DFT results

| compound | space group | system | theory | remark | result | experiment |
|---|---|---|---|---|---|---|
| RhMnTe | F-43m, #216 | (110) surface, d_slab = 6.4 Å | HSE | doubtful: it includes the strain energy of another functional's geometry | γ_surf 0.91 J m⁻² | - |
| ZrTiO4 | P-421m | (100) surface, 9.4 Å film | EV93 | - | E_vac − E_VBM 6.97 eV | - |
| SnPtSc | - | thin (110)-oriented layer, around 9 angstroms thick, outermost platinum swapped out for nickel | GGA-PBEsol | - | avg. NN distance rNN 2.552 Å; separation of the outermost nuclei along the surface normal 6.420 Å; first-neighbor distance from a substitutional site to the film's host atoms 2.477 Å | - |
| delafossite AgInO2 | R-3m | Sb substituting for In, 7.69% Sb | r²SCAN | - | a 3.284 Å; cell length c 19.14 Å; mean dopant–neighbour distance over the 6 closest atoms 2.050 Å; ΔV_atom/V_atom 0.954 % | - |
| beta-PtO2 | Pnnm | - | GGA-PBEsol | - | heat of formation -0.58 eV per atom | PtO2 (phase not stated): formation enthalpy -134 kJ/mol (298 K) |
| YAlN2 | Pna21 | (010) surface, 10.5 Å film | sX-LDA | - | E_vac − E_VBM 4.60 eV | - |
| SnSr4P | P4/mmm, #123 | (101) surface, d_slab = 17.4 Å | r²SCAN | - | vacuum work function 1.98 eV | - |
| WTi2Ge2 | P4/mbm, #127 | neutral N_{i}, 30-atom supercell, referenced to the pure elements | DFT-LDA | doubtful: it includes the strain energy of another functional's geometry | E_form -1.65 eV | - |
| CdPb4Te2S3 | Immm, #71 | - | GGA-PBEsol | doubtful: the cell and its end members may not have kept one structure | ΔH_mix relative to Pb4CdTe5 (Immm) and Pb4CdS5 (Immm) 38.24 meV per atom | - |
| Mn2Fe4PdNi5 | P2/m | neutral Fe vacancy (next to 2 Fe, 2 Mn and 8 Ni), 24-atom cell | HSEsol | - | mean density of states in a window of roughly ±0.4 eV centred on EF 0.407 states/eV per atom; spin polarization near the Fermi level -44.33 %; cell spin magnetic moment 44.16 μ_B; maximum local spin moment 3.950 μ_B | - |
| Ru | R-3m, #166 | (0001) surface, d_slab = 17.1 Å | optB86b-vdW | - | mean density of states in a window of roughly ±0.2 eV centred on EF 1.039 states/eV per atom | - |
| InSbTe3 | P2/m, #10 | two-dimensional crystal, 1L | r2SCAN+D3(BJ) | - | heat of formation -0.19 eV per atom | - |
| Fe2Tb2CSi2 | C2/m, #12 | (010) surface, d_slab = 7.8 Å | GGA-PBEsol | - | vacuum work function 3.98 eV | - |
| Ca2ZnO3 | Immm | - | DSH | - | theoretical max. energy gap near EF 5.719 eV; theoretical energy separation between the highest filled and lowest empty states 5.719 eV | - |
| SnSe5 | C2/m | sheet, 2 layers | HSE06+D3 | - | theoretical min. direct gap 1.531 eV | - |
| BaRuRhP2 | I-4m2 | - | DFT-LDA | doubtful: it includes the strain energy of another functional's geometry | heat of formation -1.03 eV per atom | - |